Task: estimate the revTPSS result for Pt3Te2 (R32).
Answer: E_form -0.17 eV atom⁻¹

Task: estimate the LDA result for MoMn3 (#71) (remark: doubtful: it includes the strain energy of another functional's geometry).
Answer: E_form 0.56 eV atom⁻¹

Task: estimate the HSE06 result for GaLaSe2 (#6) (remark: doubtful: it includes the strain energy of another functional's geometry).
Answer: E_form -1.57 eV atom⁻¹

Task: estimate the r2SCAN result for GaCdAsS (#160).
Answer: E_form -0.63 eV atom⁻¹

Q: What does r2SCAN+D3(BJ)-ATM give for AlInBP3 (#31)?
A: The E_form is -0.31 eV atom⁻¹.

Q: What does r2SCAN+rVV10 give for Hf2ZrTiSe8 (C2/m)?
A: The E_form is -1.48 eV atom⁻¹.

Task: estimate the r2SCAN+SOC result for LaAuCdSb2 (P3m1).
Answer: E_form -0.73 eV atom⁻¹

Q: What does rVV10 give for HfSnSe2Te2 (P-3m1)?
A: The E_form is -0.62 eV atom⁻¹.

Q: What does optPBE-vdW give for VRu3Ta2N6 (#187)?
A: The E_form is -0.09 eV atom⁻¹.

Task: estimate the PBEsol result for Cu2Mo (#166).
Answer: E_form 0.27 eV atom⁻¹

Q: What does LDA give for AlGaScN3 (#44) (remark: doubtful: it includes the strain energy of another functional's geometry)?
A: The E_form is -1.33 eV atom⁻¹.

Q: What does r2SCAN give for InAl4N5 (Imm2)?
A: The E_form is -1.27 eV atom⁻¹.

Task: estimate the r2SCAN+D4+SOC result for Sb3GaP4 (#156).
Answer: E_form 0.10 eV atom⁻¹

Q: What does HSE06 give for Ti2NbCu (Fm-3m)?
A: The E_form is 0.13 eV atom⁻¹.

Task: estimate the PET-OMat-S (machine-learned potential) result for CrC4 (#128).
Answer: E_form 0.82 eV atom⁻¹

Q: What does r2SCAN give for TiZr2Ru (I4/mmm)?
A: The E_form is -0.33 eV atom⁻¹.

Q: What does LDA give for GaRuY (#187)?
A: The E_form is -0.46 eV atom⁻¹.

Q: What does r2SCAN+rVV10 give for SrTlFCl2 (#11)?
A: The E_form is -2.50 eV atom⁻¹.

Task: estimate the PBEsol result for Cd3SnSe2Te2 (Fmm2).
Answer: E_form -0.36 eV atom⁻¹

Q: What does RPA@r2SCAN give for HfZr2SiO8 (I-42m)?
A: The E_form is -3.53 eV atom⁻¹.

Q: What does LDA give for Al2Na2SSe3 (#5)?
A: The E_form is -1.09 eV atom⁻¹.

Q: What does PBEsol give for Ga4NAs2P (I-42m)?
A: The E_form is -0.27 eV atom⁻¹.

Task: estimate the r2SCAN result for Al3Zn (#187).
Answer: E_form 0.06 eV atom⁻¹

Q: What does PET-MAD-S 1.6 (machine-learned potential) give for IrRu7 (#35)?
A: The E_form is -0.03 eV atom⁻¹.